When the reaction HfCp(NMe2)3 → C11H22HfN3* + H* (by C-H scission; HfCp(NMe2)3 = (cyclopentadienyl)tris(dimethylamido)hafnium) at a full inhibitor layer of ethanethiol (bound by EtSH → C2H5S* + ½ H2; 6.1 per nm²), less one molecule per cell, on bare Cu(111) (1.48 nm² cell) is calculated with r2SCAN+rVV10 (remark: the inhibitors move aside, over an unknown barrier), the q_Bader of the reacting Cu atom at the transition state is 0.06 e, the q_Bader of the reacting C atom at the transition state is 0.51 e and the q_Bader of the reacting H atom at the transition state is -0.23 e.